[r2SCAN+rVV10] F-exchanged Si(110):H (one H per top Si atom) with 9.6 H per nm² converted to F, A = 1.25 nm² per surface cell (remark: from a provisional projection): ICOHP_avg,before of retained Si–Si back bonds for surface Si that ends up bonded to 1 added F = -5.56 eV, ⟨ICOHP⟩ of intact Si–Si backbonds, after modification, surface Si with 1 added F = -5.75 eV
[r2SCAN+rVV10] otherwise bare NiSi(010) slab (Pnma, with b the smallest lattice parameter) carrying 14.2 Br adatoms per nm², A = 1.13 nm² per surface cell (remark: a rebuilt layer, which a real surface needn't reach; from a provisional projection; the starting surface has a lower form): average Ni-Si back-bond ICOHP before surface modification (bonds that stay intact, surface Ni that receives 1 added Br) = -2.10 eV, post-modification mean ICOHP of surviving back bonds to Si at surface Ni bonded to 1 added Br = -2.37 eV